Simulation summary

HSE12s gives a Te2 Y1(100) slab (#129) (slab thickness = 19.7 Å) a theoretical band gap of 0.00 eV.
HSE06 hybrid DFT gives an Au1 Y2(010) slab (#62) (slab thickness = 14.7 Å) a theoretical band gap of 0.00 eV.
r2SCAN+D3(BJ) predicts that a Ga2 La5(001) slab (#15) (slab thickness = 8.7 Å) has a theoretical band gap of 0.00 eV.
HSE06 hybrid DFT predicts that Ga2 S3 Se2 (#8) has a theoretical band gap of 2.90 eV.